{"compound": "AuK5P2", "space_group": "No. 166", "system": "(11-20) surface, film 11.1 angstroms in thickness", "method": "vdW-DF2", "remark": "doubtful: it includes the strain energy of another functional's geometry", "surface energy [J/m2]": 0.5}
{"compound": "Ag7Al", "space_group": "No. 139", "system": "(100) surface, film 6.1 angstroms in thickness", "method": "GGA-PBEsol", "surface energy [J/m2]": 1.2}
{"compound": "B2Mo2V", "space_group": "No. 127", "system": "(101) surface, film 5.5 angstroms in thickness", "method": "LDA", "remark": "doubtful: it includes the strain energy of another functional's geometry", "surface energy [J/m2]": 4.1}
{"compound": "B2 AlY", "system": "(110) surface, film 5.0 angstroms in thickness", "method": "HSE", "remark": "doubtful: it includes the strain energy of another functional's geometry", "surface energy [J/m2]": 1.1}